First-principles data

BrCsGeI<sub>2</sub> [Cm, No. 8] by r2SCAN+rVV10 → Ge–Br nearest-neighbor distance 2.50 Å, Ge–I nearest-neighbor distance 2.80 Å, Cs–I nearest-neighbor distance 4.05 Å
P<sub>3</sub>SiTe<sub>4</sub>Y<sub>8</sub> [R-3m, No. 166] by r2SCAN+rVV10 → atomic volume 26.0 Å³/atom